Calculated properties

Task: estimate the transition-state theory on r2SCAN+rVV10 result for the reaction Si-H* + AlCl3 → Si-AlCl2* + HCl (ligand exchange on a hydrogen-ended surface) on H-terminated Si(100)-(2×1) with one H per dimer atom (1.18 nm² cell) (remark: not checked against measurements; the products lie above the transition state).
Answer: log10 of the rate constant of crossing the barrier in s⁻¹ (from the adsorbed state, 300 °C) 0.4 and log10 of the rate constant of crossing the barrier in s⁻¹ (from the adsorbed state, 400 °C) 2.3

Q: What does transition-state theory on r2SCAN+rVV10 give for the reaction BH2* → BH* + H* (decomposition of an adsorbed fragment; the group's H moves to a surface Si atom that is three or more bonds from its site, and its B atom bonds to a surface Si atom that is two bonds from its site) at the two atoms of one dimer (Si-BH2 and Si-H) on otherwise clean Si(001)-2×1 with one Ge atom substituted at the nearest equivalent top-layer site that is not bonded to the site (2.36 nm² cell) (remark: this method missed its lab check on barriers; a bare dimer is flat rather than buckled in some state; a spin crossing wasn't calculated; a structure isn't fully relaxed; the surface rearranged as it relaxed)?
A: The log10 of the rate constant of crossing the barrier in s⁻¹ (400 °C) is 0.9, the log10 of the rate constant of crossing the barrier in s⁻¹ (600 °C) is 3.8, the log10 of the rate constant of crossing the barrier in s⁻¹ (800 °C) is 5.6 and the log10 of the rate constant of crossing the barrier in s⁻¹ (1000 °C) is 6.9.

Task: estimate the transition-state theory on rev-vdW-DF2//r2SCAN+rVV10 result for the reaction O-H* + O-Si(OEt)3* → (O)2Si(OEt)2* + EtOH (later ligand exchange; following O-H* + Si(OEt)4 → O-Si(OEt)3* + EtOH; the grafted Si is bonded to one O of the surface) on amorphous SiO2 surface with an OH density of 4.1 nm⁻² (1.45 nm² cell) (remark: r2SCAN+rVV10 missed its lab check on barriers; one patch of a glass that a learned potential made).
Answer: log10 of the rate constant of crossing the barrier in s⁻¹ (100 °C) -2.2, log10 of the rate constant of crossing the barrier in s⁻¹ (200 °C) 0.7, log10 of the rate constant of crossing the barrier in s⁻¹ (300 °C) 2.6 and log10 of the rate constant of crossing the barrier in s⁻¹ (400 °C) 4.0